monolayer NbOBr$_{2}$ in the NbOI$_{2}$ structure, uniform polarization reversal at fixed lattice
functional: r²SCAN+rVV10
remark: not checked against measurements
switching barrier: 16.34 meV per 8-atom cell